First-principles data

crystal  symmetry  case  functional  remark  result
CH3CH(ads) → CH2CH(ads) + H(ads) on Al-terminated NiAl(100)  -  -  rev-vdW-DF2  -  breaking C-H bond distance at the TS 1.79 Å; ν‡ (magnitude of the imaginary frequency, fixed slab) 626 cm-1; transition-state net Bader charge of the adsorbate -1.58 e; ZPE(TS) − ZPE(reactant state) -0.16 eV
Hf0.5Zr0.5O2/SiO2 on Si(001)  -  Si atom (bonded to 4 O at 1.59 to 1.77 Å; 2.9 Å from the defect's centre; 1.5 Å into the amorphous SiO2 from the Si/SiO2 interface at the channel's lower face) at an O vacancy (charge +2; 2.3 Å into the amorphous SiO2 from the SiO2/Hf0.5Zr0.5O2 interface nearest the channel's lower face) in a stack  r2SCAN ΔSCF on HSE06 geometries  atoms' shifts narrowly missed their lab check; one small model of the interface; includes a wider rearrangement of the stack; atoms move off their sites; the frozen core made Si's shifts 12% too large in test molecules; includes this model's interface dipole  ΔBE(Si 2p) vs. the interior mean of defect-free Si 4.55 eV
reaction WH2Cp2(g) + 5 HCHO(g) → W(s) + 5 C2H2(g) + 5 CO(g) + 6 H2(g)  -  -  r2SCAN+rVV10//rev-vdW-DF2  this method missed its lab check, putting depositions too far uphill  reaction energy (electronic) 13.24 eV; ΔrG at 200 °C, pi = 1 bar for every gas 4.96 eV; ΔrG at 300 °C, pi = 1 bar for every gas 3.51 eV; ΔrG at 400 °C, pi = 1 bar for every gas 2.05 eV
bare Ru(0001) surface  -  band of the C-H stretch of CH3 bonded to Ru and Si (the higher in wavenumber of 2 such; 2 modes per cell) at the reacting site after the step SiHMe3 → SiMe3* + H*, cell area 1.0 nm²  rev-vdW-DF2  such values missed their lab check in r2SCAN+rVV10; the product may have lower forms  harmonic freq. (intensity-weighted avg.) 2936 cm-1
undercoordinated C site (one dangling bond, three bonds to Si) occupied by Sb instead of C near the interface of SiO2 on {0001}-oriented 4H-SiC  -  d = 1.0 Å into 4H-SiC, interface 2: SiO2/C-face 4H-SiC(000-1)  TASK  one site in one model; shallow levels aren't counted; its depth differs with its charge  stable charge state at the VBM of 4H-SiC 1 e; stable charge state at the CBM of 4H-SiC 0.00 e
amorphous Si3N4 with 4.3 F and 4.3 NH per nm²  -  etch step (*N)2(*NH)SiF + CHF3(g) → (*N)2SiF2 + *NH(CHF2) (CHF3 breaking the Si-N back bond (to *NH)), at the Si that starts bonded to F at 1.59, N at 1.69, N at 1.80 and N at 1.84 Å, whose 1.69 Å bond breaks, 1.16 nm² cell  r2SCAN+rVV10  not checked against measurements; one patch of a glass that a learned potential made; one site of one small amorphous model; the surface is metastable, as it has a lower form  adsorption energy E_ads before reaction (negative = exothermic) -0.36 eV
amorphous ternary oxide containing indium and gallium in a mole ratio of 3 to 1  -  O atom (bonded to 1 In and 3 Ga at 1.89 to 2.16 Å), sample 5, generated by quenching, no defect introduced  r2SCAN  such values missed their lab check; a learned potential made the glass  ¹⁷O NMR quadrupolar coupling parameter C_Q 2.38 MHz; electric field gradient asymmetry parameter 0.59
amorphous Ni50Ta50 with one Ni atom replaced by La  -  averaged over the different sites  RPBE on r2SCAN geometries  not checked against measurements; a learned potential made the glass; only 2 sites gave a value  ΔE_sub, reference: bulk La, bulk Ni 3.24 eV
cleavage of the Mo–O bond by aqueous OH⁻ in the MoO2(OH)-OMoO2OH cluster model of MoO3  -  1 additional explicit water molecule(s), etchant 1 mol/L, hydrolysis pathway  PBE0-D3(BJ)/SMD//B3LYP-D4  this method missed its lab check; the change with temperature is unreliable; the metal has fewer neighbors than in many solids, so may react far more easily than its film; the metal may hold too few waters; with so few waters the barrier may be far off; ωB97M-V's barriers on metals are below measured ones; forms with a further bridge, which can be much lower, were left out  log10 of the per-bond transition state theory rate in s⁻¹ at 80 °C in 1 M etchant 9.7
SiBr4 + HN(CH3)2 → SiBr3N(CH3)2 + HBr (gas-phase protonolysis)  -  -  PBE0-D3(BJ)//ωB97X-D3(BJ)  -  ΔrH(298 K) 6.0 kJ/mol
amorphous ternary oxide containing gallium and zinc in a mole ratio of 1 to 5  -  Zn atom (bonded to 4 O; 3.61 Å from the defect) at an O vacancy (charge 0; the missing O was bonded to 4 Zn; nearest metals Zn at 1.5 Å, Zn at 1.8 Å, Zn at 1.9 Å, Zn at 2.5 Å and Zn at 3.3 Å)  LAK on r2SCAN geometries  such values missed their lab check; a learned potential made the glass  electric quadrupole interaction constant C_Q(⁶⁷Zn) -10.8 MHz
glassy GeS2  -  reaction S-S + HBr → S-Br + H-S of one molecule with one S-S bond, at one 2.06 Å bond picked as typical, with the attacked S bonded to 2 S, and the leaving S to 1 S and 1 Ge at an angle of 96° to the bond  r2SCAN+rVV10  a learned potential made the glass  ZPE correction to the energy of the reactant complex (relative to the isolated molecule and pristine glass) 0.04 eV; zero-point vibrational energy (ZPVE) correction to the saddle-point energy relative to the free molecule and the gas-free glass 0.06 eV; ZPE-corrected minus uncorrected reaction energy (both measured from the free gas and the empty glass) 0.06 eV
amorphous In-Ga oxide (In:Ga = 1:1)  -  O atom (bonded to 2 In and 1 Ga; 3.15 Å from the defect) at interstitial H (charge -1; as a hydroxyl; nearest metals Ga at 2.6 Å, In at 2.6 Å, In at 2.6 Å, Ga at 3.1 Å and In at 3.2 Å)  r2SCAN  not checked against measurements; a learned potential made the glass; it may ionize in a larger cell; metals trap two of the electrons, and in HSE06 such forms are almost never as stable as charge +1; includes a lasting rearrangement of the glass; without the cell's charged background, about 0.2 eV higher per unit of positive charge; with the core hole its sign may differ  O 1s binding energy shift in the initial-state approximation, relative to the O mean in the pristine film -0.09 eV; initial-state O 1s core-level binding energy shift relative to the same atom in the defect-free structure -0.16 eV
monolayer of NbOI2-type NbOClI (Cl and I on alternate bridges, with the metals paired across Cl)  -  optimized from a polar starting geometry  PBEsol  not checked against measurements  periodicity along the metal-oxygen chain axis 3.857 Å; cell length along the halogen-bridged axis 7.146 Å; thickness between the outermost atomic planes 3.88 Å; dimerization amplitude Δd, long minus short M–M distance across the halogen bridges 1.291 Å; 2D polarization (in-plane) 88 pC/m; mean effective charge of a metal cation over its polar off-centre shift 10.3 e
ordered In0.25Al0.75As  P-43m, No. 215  Ru replacing Al (Ru(Al)), atomically ordered alloy  HSE06  -  300 K emission peak width (FWHM) for capture of a VBM hole by the -1 charge state 0.25 eV
Ru(dmbd)(CO)2 adsorbed on Al/Ru-terminated RuAl(110)  -  dmbd: 2,3-dimethylbutadiene  optB88-vdW//rev-vdW-DF2  the same calculation in rev-vdW-DF2 missed its lab check  ΔEf [Ru(s), CH4(g), H2O(g), H2(g) reference] 6.30 eV
hydroxylated m-HfO2(001) slab with 7.6 bridge-bonded OH per nm² of surface  -  C atom (in C9H21O3Ti; bonded to H, O and 2 C; one of 3 alike) of the adsorbed product of the step O-H* + Ti(OiPr)4 → O-Ti(OiPr)3* + iPrOH, at a coverage of 0.95/nm²  r2SCAN ΔSCF on r2SCAN+rVV10 geometries  its lab check passed, but had no case like this; the product may have lower forms  binding energy Eb of the carbon 1s level with respect to the vacuum level of the surface without adsorbates (calibrated to one measured line) 291.43 eV
amorphous ternary oxide containing indium and zinc in a mole ratio of 2 to 1  -  O atom (neighbours Zn at 2.03 Å (which has 4 O), Zn at 2.10 Å (5 O), In at 2.10 Å (5 O), In at 2.10 Å (6 O)), undefected host, quenched structure no. 1, broadening width 1 eV, energies corrected to reproduce the experimental peak in ZnO  r2SCAN with half a core hole  not checked against measurements; a learned potential made the glass  O K-edge absorption cross section at the 1st of 3 peaks 0.84 Mb; X-ray absorption cross-section σ at the 2nd of 3 O K-edge peaks 1.01 Mb; peak absorption cross section σ_peak at the oxygen K edge (3rd peak out of 3) 0.87 Mb
Al2O3 on 4H-SiC(0001)  -  O vacancy (charge 0; 5.3 Å into the amorphous Al2O3 from the interface at the C face (000-1) of 4H-SiC; nearest its centre are Al at 1.3 Å, Al at 1.9 Å and O at 2.3 Å) in a stack  PBEsol on HSE06 geometries  atoms' shifts narrowly missed their lab check; one small model of the interface  initial-state O 1s core-electron binding energy shift (ΔCEBE) induced by the defect on one atom lying 3.1 Å from its centre, the highest in value of 3 classes at that radius -0.08 eV; defect-induced initial-state ΔEB(O 1s) for one atom at a distance of 3.4 Å from the defect center -0.55 eV; defect-induced initial-state ΔEB(O 1s) for one atom at a distance of 3.5 Å from the defect center -0.08 eV; defect-induced initial-state ΔEB(O 1s) for one atom at a distance of 3.6 Å from the defect center -0.10 eV; defect-induced initial-state ΔEB(Al 2p) for one atom at a distance of 3.6 Å from the defect center -0.19 eV
perovskite BaTiO3 where K substitutes for 4 Ba and Ta substitutes for 4 Ti, per 8 formula units  -  one SQS, stress-free, space group Cc, pseudocubic axes a ≤ b ≤ c, single domain at 0 K and fixed strain  PBEsol  the same calculation in r2SCAN+rVV10 missed its lab check; the cell is polar, so this may be a frozen ferroelectric's response  large-signal εr (E ∥ a, ±1 MV/cm) 111; dielectric polarisation induced along a by a 1 MV cm⁻¹ field in the lower-permittivity sense 7.21 μC/cm²; stored energy density at 1 MV/cm along a (stiffer field polarity) 3.19 J/cm³; electric-field-induced polarisation at 1 MV/cm along the softer of the ±a directions 12.19 μC/cm²; ESD at 1 MV/cm along a (softer bias polarity) 5.12 J/cm³
glassy SnO2  -  one Kr atom, at one cell's bottleneck, in a ring of 5 Sn and 5 O atoms, centred 1.62 Å from the nearest atom of the undisturbed glass, closest contact Kr to O 2.47 Å, at the transition state  r2SCAN+rVV10  a learned potential made the glass; bonds of the glass change  highest harmonic frequency of the guest (host atoms fixed) 230 cm-1; 2nd largest harmonic wavenumber of the guest species with the host immobilized 120 cm-1
titanium trialuminide  I4/mmm, No. 139  D0₂₂, (001)[010] shear, other stress components relaxed  r2SCAN  -  strain energy at 1.4% shear strain 1.0 meV per atom; strain energy at 3.5% shear strain 6.3 meV per atom; strain energy at 7% shear strain 24.8 meV per atom; strain energy at 10.5% shear strain 54.8 meV per atom; strain energy at 14% shear strain 94.6 meV per atom; strain energy at 17.5% shear strain 141.8 meV per atom
indium phosphide  -  vacancy–Si defect pair (V(In)–Si(In)), charge -1, spin 1/2, about C1 symmetry, nucleus: In with 4 P at 2.54 to 2.57 Å, 2.55 Å from the atom with the most spin  HSE06  the isotropic part lacks core polarization  isotropic part of the ¹¹⁵In hyperfine interaction -96.1 MHz; ¹¹⁵In anisotropic HF coupling A_aniso (A∥ = A_iso + 2A_aniso) 2.79 MHz
4H-silicon carbide  -  Ru replacing Si (Ru(Si)), at a hexagonal (h) Si lattice site, total spin moment 0 μB in the 0 charge state and 1 μB in the -1 charge state  HSE06  such values missed their lab check  0 K emission peak width (FWHM) for capture of a VBM hole by the -1 charge state 0.37 eV